Simulation summary

| crystal | space group | case | functional | remark | result |
|---|---|---|---|---|---|
| TiMo3Se2Te6 | P3m1 | - | LDA | - | DOS within ~0.4 eV of EF 0.305 states/eV per atom |
| Ca2MgCu3Sn4 | C222 | Li_Cu defect (8-fold site), 1 of 9 replaced | PBEsol | - | DOS within ~0.4 eV of EF 0.382 states/eV per atom |
| Zr5Te6 | P-3m1 | Sb_Zr defect (site 1 of 4), 1 of 15 replaced | PBEsol | - | DOS within ~0.4 eV of EF 0.657 states/eV per atom |
| Ag3Zn4Al4 | P-1 | neutral H interstitial, 33-atom cell | HISS | - | DOS within ~0.4 eV of EF 0.234 states/eV per atom |
| CaTiSb2 | R-3m | Nb_Ti defect, 1 of 7 replaced | PBEsol | - | DOS within ~0.4 eV of EF 0.513 states/eV per atom |
| Mg3HfPd4 | I4/mmm | neutral C interstitial, 32-atom cell | r2SCAN | - | DOS within ~0.4 eV of EF 0.443 states/eV per atom |
| HfTa3Si2 | Fmm2 | neutral Hf vacancy, 36-atom cell | r2SCAN+SOC | - | DOS within ~0.4 eV of EF 0.516 states/eV per atom |
| AgSnBi | F-43m | - | LAK | - | DOS within ~0.4 eV of EF 0.401 states/eV per atom |
| ScZr3Ru4 | R-3m | - | r2SCAN+rVV10 | - | DOS within ~0.4 eV of EF 0.285 states/eV per atom |
| Sc3Au2Cu | P-3m1 | Hf_Sc defect (next to 4 Au and 4 Cu), 16.7% Hf-doped | HSE06 | - | DOS within ~0.4 eV of EF 0.501 states/eV per atom |
| Co4Si5 | P21/m | Fe_Co defect (site 1 of 4), 1 of 16 replaced | HSE06 | - | DOS within ~0.4 eV of EF 0.150 states/eV per atom |
| Ta2Nb2MoSe10 | Cm | - | r2SCAN+D3(BJ) | - | DOS within ~0.4 eV of EF 0.555 states/eV per atom |
| Ti5CuSb3 | P63/mcm | - | HSE12 | - | DOS within ~0.4 eV of EF 0.420 states/eV per atom |
| Ir5ZnAl4 | P4/mmm | - | r2SCAN+SOC | - | DOS within ~0.4 eV of EF 0.142 states/eV per atom |
| La2CoPdGe2N2 | P-4m2 | - | v2-sregTM | - | DOS within ~0.4 eV of EF 0.387 states/eV per atom |
| FeAl6 | Cmcm | Pt substituting for Fe, 1 in 4 | r2SCAN | - | DOS within ~0.4 eV of EF 0.334 states/eV per atom |
| MgRuNiGa | F-43m | neutral Ni_Mg defect, cell size N_atoms = 32 | LDA | - | DOS within ~0.4 eV of EF 0.528 states/eV per atom |
| TiV2Sn | P42/mmc | Nb_Ti defect, 25% Nb-doped | r2SCAN+SOC | doubtful: the cells may differ in a second way, such as a distortion that only some of them made, so their differences needn't come from the stated change | DOS within ~0.4 eV of EF 1.251 states/eV per atom |
| Ge7Si5C4 | P1 | - | r2SCAN+SOC | - | DOS within ~0.4 eV of EF 0.131 states/eV per atom |
| CaZn2Ga3 | P6/mmm | Al_Zn defect, 1 of 12 replaced | HSE06 | - | DOS within ~0.4 eV of EF 0.299 states/eV per atom |
| NbCo6Al5 | Cmmm | neutral v_Co defect (next to 7 Al, 6 Co and 1 Nb), cell size N_atoms = 36 | PBEsol | - | DOS within ~0.4 eV of EF 0.584 states/eV per atom; near-EF spin polarization 11.36 %; net spin magnetic moment per cell 3.237 μ_B; largest local spin magnetic moment μ_spin 0.406 μ_B |
| Co7Pd4Ni3 | P3m1 | Pt_Pd defect (site 4 of 4), 25% Pt-doped | LDA | - | DOS within ~0.4 eV of EF 1.406 states/eV per atom; near-EF spin polarization -25.00 %; net spin magnetic moment per cell 12.72 μ_B; largest local spin magnetic moment μ_spin 1.749 μ_B |
| Hf4Co7Ge6 | Im-3m | La_Hf defect, 1 of 8 replaced | HSE06 | - | DOS within ~0.4 eV of EF 0.366 states/eV per atom |
| Zr10FeSb5 | C2 | Hf_Zr defect (6-fold site), 1 of 20 replaced | LDA | - | DOS within ~0.4 eV of EF 0.870 states/eV per atom; near-EF spin polarization -0.27 %; net spin magnetic moment per cell 2.368 μ_B; largest local spin magnetic moment μ_spin 1.214 μ_B |